Simulation summary

| Compound | System | Functional | Remark | Closest-approach distance at 1 eV [Å] | Closest-approach distance at 3 eV [Å] | Closest-approach distance at 10 eV [Å] | Closest-approach distance at 100 eV [Å] |
|---|---|---|---|---|---|---|---|
| two-atom system of uncharged Re and Pb in free space | energies in the center-of-mass system, collision at zero impact parameter, lowest state found | scalar-relativistic MP2 | not checked against measurements; lacks spin-orbit coupling, which matters here | 2.161 | 2.044 | 1.835 | 1.299 |